First-principles data

* MgRh2Pt (P4/mmm): r²SCAN density of states within about 0.4 eV of the Fermi energy 0.769 states/eV per atom